Simulation summary

| formula | theory | remark | activation energy from the adsorbed reactant [eV] |
|---|---|---|---|
| *CH3N(CH3)CH2CHN(CH3)CH3 decomposition to *CH3N(CH3)CHCH2 + *N(CH3)2 over the Ni/Si-terminated (010) facet of NiSi (lattice constants b < a < c) | r2SCAN+rVV10//rev-vdW-DF2 | the same calculation in rev-vdW-DF2 missed its lab check | 1.34 |